{"formula": "CsSr3Ni8Ge2As6", "sg": "P4/mmm", "xc": "r²SCAN", "volume [Å³ per atom]": 19.4}
{"formula": "ZnBe2Te3", "sg": "Cmc21", "case": "Sb on Te's site", "xc": "the study of a defect (r²SCAN+rVV10, against HSE06's band edges, with one trapped carrier's self-interaction removed)", "defect's formation energy in mid-gap, under the growth that favours it [eV]": 0.08}